Formula	System	Functional	Remark	Result
Si3Ge:Tl (P-4m2, [Tl] = 7.5×10²⁰ cm⁻³, 2.08% of Si sites)	ordered (non-random) alloy, ordered array of neutral dopants, site adjacent to 2 Si and 2 Ge atoms, undoped-host r2SCAN cell, site point group C2v	r²SCAN	not checked against measurements; another form is close in energy, and other methods may prefer it	mean Tl nearest-neighbour bond length 2.565 Å; length of the shortest bond to thallium 2.531 Å; length of the longest bond between thallium and its nearest neighbours 2.599 Å; displacement of the Tl atom from its ideal lattice site 0.05 Å; average nearest-neighbor distance of the replaced atom in the undoped crystal 2.379 Å; average relative change in lattice parameter for an unconstrained cell 0.322 %
heavily doped GaSb (F-43m) with 3.12% substitution of Ga by Tl ([Tl] = 5.5×10²⁰ cm⁻³)	ordered array of neutral impurities with -43m local symmetry, at the pure host's r2SCAN+rVV10 lattice parameters	r²SCAN	not checked against measurements	mean Tl nearest-neighbour bond length 2.803 Å; displacement of the Tl atom from its ideal lattice site 0.00 Å; average nearest-neighbor distance of the replaced atom in the undoped crystal 2.643 Å